Calculations on a La-for-Ca substitution (LaCa) in monoclinic BaCaMg (C2/m, monoclinic) (1-in-12 replacement) with r²SCAN+D3(BJ)+SOC (remark: doubtful: it includes the strain energy of another functional's geometry) yield a ΔE_sub of 0.4 eV. With PET-OMat-S (machine-learned potential), we obtain for a Re-for-Co substitution (ReCo) in B2 CoGa (Pm-3m, cubic) (1-in-16 replacement) a ΔE_sub of 1.4 eV. With MACE-MPA-0 (machine-learned potential), we obtain for Cu substituting for Mn in BaMnFeAs2 (I-4m2) (1 in 5) a ΔE_sub of 0.5 eV. With SevenNet-0 (machine-learned potential), we obtain for an As-for-Te substitution (AsTe) in tetragonal CuZn2GaTe4 (I-42m, tetragonal) (1-in-20 replacement) a ΔE_sub of 0.7 eV. With DFT-HSE06, we obtain for a Ta-for-Ti substitution (TaTi) in trigonal TiPdGe (P31m, trigonal) (1-in-9 replacement) a ΔE_sub of 0.8 eV. Calculations on W substituting for V in Ta2VMoC2 (P3m1) (1 in 4) with PET-OMat-S (machine-learned potential) yield a ΔE_sub of 0.4 eV. With DFT-r2SCAN, we obtain for Cd substituting for Ti (site 1 of 2) in La2Ti2SiO9 (C2/m) (1 in 4) a ΔE_sub of 10.5 eV. With PET-OMAD-S (machine-learned potential), we obtain for an In-for-Sn substitution (InSn) (site 2 of 3) in tetragonal Pd5Sn7 (I4mm, tetragonal) (1-in-21 replacement) a ΔE_sub of -0.1 eV. With DFT-PBEsol, we obtain for an Au-for-Zn substitution (AuZn) in B2 YbZn (1-in-16 replacement) a ΔE_sub of -1.1 eV. With vdW-DF2, we obtain for an Y-for-Pt substitution (YPt) in L12 PtCu3 (1-in-8 replacement) (remark: doubtful: it includes the strain energy of another functional's geometry) a ΔE_sub of -0.1 eV. With rVV10, we obtain for a Ge-for-In substitution (GeIn) in tetragonal Sc3In2Al (P4/mmm, tetragonal) (1-in-8 replacement) (remark: doubtful: it includes the strain energy of another functional's geometry) a ΔE_sub of -0.1 eV. With SevenNet-l3i5 (machine-learned potential), we obtain for a Co-for-Zn substitution (CoZn) in chalcopyrite ZnSnAs2 (I-42d, tetragonal) (1-in-10 replacement) a ΔE_sub of 0.7 eV.